Calculated properties

Within r2SCAN on HSE06 geometries, Sn on Ga's site next to interstitial H in wurtzite GaN [P63mc] (charge +1, spin 1/2, about Cs symmetry, nucleus: Ga with 4 N at 1.93 to 1.95 Å, 3.27 Å from the atom with the most spin, mean of 2 alike) (remark: this charge is never the stable one) is found to have a quadrupole coupling eQVzz/h of ⁶⁹Ga of 8.45 MHz and a net spin on the atom (in its Voronoi cell) of 0.007 electrons. Within DD-PBE0 on HSE06 geometries, Sr on Ga's site in β-Ga2O3 [C2/m] (charge +1, spin 1, on the Ga site with 6 O at a mean 2.00 Å, about Cs symmetry, nucleus: Ga with 4 O at 1.81 to 1.89 Å, 1.89 Å from the atom with the most spin, mean of 2 alike) (remark: a lower, rearranged state exists) is found to have a quadrupole coupling eQVzz/h of ⁶⁹Ga of 23.9 MHz and a net spin on the atom (in its Voronoi cell) of -0.004 electrons.